Computed values

When Al on Zr's site next to C on O's site in monoclinic ZrO2 (space group P21/c) (charge 0, spin 1/2, on the O site with 3 Zr at a mean 2.09 Å, about C1 symmetry, nucleus: Zr with 7 O at 2.03 to 2.34 Å, 3.31 Å from the atom with the most spin) is calculated with PBEsol on HSE06 geometries (remark: this charge is never the stable one; the isotropic part lacks core polarization), the axial ⁹¹Zr hyperfine coupling b (A∥ = a + 2b) is -1.77 MHz.
We ran HSE06 hybrid DFT on Al on Hf's site next to W on Hf's site in HfZrO4 (space group Pc) (polar orthorhombic phase, Hf and Zr in alternate (001) planes, charge 0, spin 1/2, about C1 symmetry, nucleus: Zr with 7 O at 2.01 to 2.35 Å, 3.46 Å from the atom with the most spin) (remark: hardly checked against measurements for such a metal; the isotropic part lacks core polarization) and found that its axial ⁹¹Zr hyperfine coupling b (A∥ = a + 2b) is 0.43 MHz.